Calculated properties

Compound	Case	Functional	Mean Sc charge state from Bader partitioning, positive for electron loss [e]	Mean Hf charge state from Bader partitioning, positive for electron loss [e]	Mean Mo charge state from Bader partitioning, positive for electron loss [e]	Mean O charge state from Bader partitioning, positive for electron loss [e]
non-polar orthorhombic (Pbcn) HfO2 with Sc on 6.25% of the cation sites and Mo on 3.12% of the cation sites	stress-free, one quasi-random Hf29Sc2MoO64 cell	r2SCAN+rVV10	2.15	2.74	2.90	-1.35